Crystal  System  Functional  Remark  Result
α-quartz silica  carbon-zirconium pair (C_{O}–Zr_{Si})  HSE  C_O–Zr_Si(+4) has rearranged away from the named sites; C_O–Zr_Si(+4) may not be converged; the host may rearrange around C_O–Zr_Si(+4); a lower state of C_O–Zr_Si(+4) may be missing; shallow levels aren't counted  maximum stable defect charge q 4 e
2H-aluminum nitride  boron-hafnium pair (B_{Al}–Hf_{Al})  HSE  shallow levels aren't counted  maximum stable defect charge q 2 e; most negative thermodynamically stable charge state -1 e